Calculated properties

formula, symmetry, system, theory, remark, result
α-Al2O3, R-3c, "Ag on Al's site, net spin 0 μB at charge +2 and 1 μB at charge +1", HSE06, such values missed their lab check, "relaxation energy (charge +2, from the geometry of charge +1) 0.96 eV; Huang Rhys factor (charge +2, from the geometry of charge +1) 13; effective phonon energy (charge +2, along the +2/+1 configuration coordinate) 59 meV; relaxation energy (charge +1, from the geometry of charge +2) 1.10 eV; Huang Rhys factor (charge +1, from the geometry of charge +2) 15; effective phonon energy (charge +1, along the +2/+1 configuration coordinate) 61 meV"
zinc-blende GaAs, F-43m, "As on Ga's site next to a vacancy of Ga, net spin 1 μB at charge 0 and 0 μB at charge -1", HISS, such values missed their lab check, "relaxation energy (charge 0, from the geometry of charge -1) 0.22 eV; Huang Rhys factor (charge 0, from the geometry of charge -1) 17; effective phonon energy (charge 0, along the 0/-1 configuration coordinate) 13 meV; relaxation energy (charge -1, from the geometry of charge 0) 0.35 eV; Huang Rhys factor (charge -1, from the geometry of charge 0) 24; effective phonon energy (charge -1, along the 0/-1 configuration coordinate) 14 meV"
monoclinic HfO₂, -, "vacancy-Ba pair (V(O)–Ba(Hf)), O site, CN = 3 (Hf), d_avg = 2.08 Å, M = 1 μB (q = -1), 0 μB (q = -2)", HISS, such values missed their lab check, "relaxation energy (charge -1, from the geometry of charge -2) 1.03 eV; Huang Rhys factor (charge -1, from the geometry of charge -2) 32; effective phonon energy (charge -1, along the -1/-2 configuration coordinate) 26 meV; relaxation energy (charge -2, from the geometry of charge -1) 0.95 eV; Huang Rhys factor (charge -2, from the geometry of charge -1) 30; effective phonon energy (charge -2, along the -1/-2 configuration coordinate) 25 meV"
cubic O₃Sc₂, Ia-3, "Al atom occupying a Sc lattice site, Sc site, CN = 6 (O), d_avg = 2.12 Å, M = 0 μB (q = 0), 1 μB (q = -1)", DD-r2SCAN, such values missed their lab check, "relaxation energy (charge 0, from the geometry of charge -1) 1.36 eV; Huang Rhys factor (charge 0, from the geometry of charge -1) 27; effective phonon energy (charge 0, along the 0/-1 configuration coordinate) 46 meV; effective phonon energy (charge -1, along the 0/-1 configuration coordinate) 42 meV; emission width at 0 K (hole capture at charge -1) 0.65 eV"
monoclinic O₂Zr, -, "Ta atom occupying a Zr lattice site, total spin moment of 0 μB in the +1 charge state and 1 μB in the 0 charge state", r²SCAN, from an extrapolated curve; such values missed their lab check, "relaxation energy (charge 0, from the geometry of charge +1) 0.54 eV; Huang Rhys factor (charge 0, from the geometry of charge +1) 9.4"
h-BN, P63/mmc, "interstitial H, net spin 1 μB at charge 0 and 0 μB at charge -1", HSE06, one charge is never the lowest (negative U); such values missed their lab check, "relaxation energy (charge 0, from the geometry of charge -1) 0.82 eV; Huang Rhys factor (charge 0, from the geometry of charge -1) 16; effective phonon energy (charge 0, along the 0/-1 configuration coordinate) 47 meV; relaxation energy (charge -1, from the geometry of charge 0) 1.12 eV; Huang Rhys factor (charge -1, from the geometry of charge 0) 17; effective phonon energy (charge -1, along the 0/-1 configuration coordinate) 60 meV"
4H-CSi, -, "H-vacancy pair (Hᵢ–V(C)), C k-site, spin moment 1 μB at q = +2, 0 μB at q = +1, not the ground-state structure at q = +2 but a metastable one", HSE06, one charge is never the lowest (negative U); such values missed their lab check, "relaxation energy (charge +2, from the geometry of charge +1) 0.82 eV; Huang Rhys factor (charge +2, from the geometry of charge +1) 20; effective phonon energy (charge +2, along the +2/+1 configuration coordinate) 39 meV; relaxation energy (charge +1, from the geometry of charge +2) 0.82 eV; Huang Rhys factor (charge +1, from the geometry of charge +2) 18; effective phonon energy (charge +1, along the +2/+1 configuration coordinate) 43 meV"
luzonite Ga3AlAs4, P-43m, "Ca on Ga's site, an ordered alloy", DD-RSH-CAM, "unreliable, as a larger cell changes the relaxation energy greatly; this method missed its lab check on levels", relaxation energy (electron capture at charge 0) 0.19 eV; mean phonon energy (electron capture at charge 0) 21 meV
rutile O₂Sn, P4₂/mnm, "Zn atom occupying a Sn lattice site, total spin moment of 2 μB in the 0 charge state and 1 μB in the -1 charge state", HISS, the same atoms are lower as another defect; such values missed their lab check, "relaxation energy (charge 0, from the geometry of charge -1) 1.40 eV; Huang Rhys factor (charge 0, from the geometry of charge -1) 45; effective phonon energy (charge 0, along the 0/-1 configuration coordinate) 27 meV; relaxation energy (charge -1, from the geometry of charge 0) 1.45 eV; Huang Rhys factor (charge -1, from the geometry of charge 0) 43; effective phonon energy (charge -1, along the 0/-1 configuration coordinate) 30 meV"
diamond cubic Si, -, "Sn-Se pair (Sn(Si)–Se(Si)), total spin moment of 1 μB in the +1 charge state and 0 μB in the 0 charge state", DD-r2SCAN, such values missed their lab check, "relaxation energy (charge +1, from the geometry of charge 0) 0.02 eV; Huang Rhys factor (charge +1, from the geometry of charge 0) 0.55; effective phonon energy (charge +1, along the +1/0 configuration coordinate) 33 meV; relaxation energy (charge 0, from the geometry of charge +1) 0.02 eV; Huang Rhys factor (charge 0, from the geometry of charge +1) 0.53; effective phonon energy (charge 0, along the +1/0 configuration coordinate) 32 meV"
C, Fd-3m, "C self-interstitial, total magnetic moment 1 μB for q = -1 and 0 μB for q = -2, metastable configuration at q = -1", DD-r2SCAN, such values missed their lab check, "relaxation energy (charge -1, from the geometry of charge -2) 0.08 eV; Huang Rhys factor (charge -1, from the geometry of charge -2) 0.87; effective phonon energy (charge -1, along the -1/-2 configuration coordinate) 89 meV; relaxation energy (charge -2, from the geometry of charge -1) 0.08 eV; Huang Rhys factor (charge -2, from the geometry of charge -1) 0.86; effective phonon energy (charge -2, along the -1/-2 configuration coordinate) 90 meV"
bixbyite In₂O₃, Ia-3, "H-C pair (Hᵢ–C(O)), total spin moment of 1 μB in the 0 charge state and 0 μB in the -1 charge state", r²SCAN, one charge is never the lowest (negative U); such values missed their lab check, "relaxation energy (charge 0, from the geometry of charge -1) 0.71 eV; Huang Rhys factor (charge 0, from the geometry of charge -1) 19; effective phonon energy (charge 0, along the 0/-1 configuration coordinate) 30 meV; relaxation energy (charge -1, from the geometry of charge 0) 0.85 eV; Huang Rhys factor (charge -1, from the geometry of charge 0) 21; effective phonon energy (charge -1, along the 0/-1 configuration coordinate) 35 meV"
HfZrO4, Pc, "W on Hf's site next to interstitial H, net spin 1 μB at charge +2 and 2 μB at charge +1, in a metastable form at charge +1", r²SCAN, the pair isn't bound at some charges; such values missed their lab check, "relaxation energy (charge +2, from the geometry of charge +1) 0.85 eV; Huang Rhys factor (charge +2, from the geometry of charge +1) 16; effective phonon energy (charge +2, along the +2/+1 configuration coordinate) 46 meV; relaxation energy (charge +1, from the geometry of charge +2) 0.84 eV; Huang Rhys factor (charge +1, from the geometry of charge +2) 16; effective phonon energy (charge +1, along the +2/+1 configuration coordinate) 45 meV"
anatase O₂Ti, -, "Cr atom occupying a Ti lattice site, total spin moment of 1 μB in the +3 charge state and 2 μB in the +2 charge state", r²SCAN, the same atoms are lower as another defect; the spin is unsure; a lower electronic state was found; such values missed their lab check, "relaxation energy (charge +3, from the geometry of charge +2) 0.77 eV; Huang Rhys factor (charge +3, from the geometry of charge +2) 19; effective phonon energy (charge +3, along the +3/+2 configuration coordinate) 32 meV; relaxation energy (charge +2, from the geometry of charge +3) 0.94 eV; Huang Rhys factor (charge +2, from the geometry of charge +3) 23; effective phonon energy (charge +2, along the +3/+2 configuration coordinate) 34 meV"
beta-Si3N4, P63/m, "B on Si's site next to Si on N's site, on the N site with 3 Si neighbours at a mean 1.73 Å, net spin 1 μB at charge +1 and 0 μB at charge 0", r²SCAN, the same atoms are lower as another defect; such values missed their lab check, "relaxation energy (charge +1, from the geometry of charge 0) 0.86 eV; Huang Rhys factor (charge +1, from the geometry of charge 0) 11; effective phonon energy (charge +1, along the +1/0 configuration coordinate) 67 meV; relaxation energy (charge 0, from the geometry of charge +1) 1.02 eV; Huang Rhys factor (charge 0, from the geometry of charge +1) 11; effective phonon energy (charge 0, along the +1/0 configuration coordinate) 84 meV"
wurtzite AlN, P63mc, "Ca on Al's site next to a vacancy of N, net spin 0 μB at charge 0 and 1 μB at charge -1", DD-r2SCAN, such values missed their lab check, "relaxation energy (charge 0, from the geometry of charge -1) 0.85 eV; Huang Rhys factor (charge 0, from the geometry of charge -1) 16; effective phonon energy (charge 0, along the 0/-1 configuration coordinate) 47 meV; relaxation energy (charge -1, from the geometry of charge 0) 0.85 eV; Huang Rhys factor (charge -1, from the geometry of charge 0) 15; effective phonon energy (charge -1, along the 0/-1 configuration coordinate) 48 meV"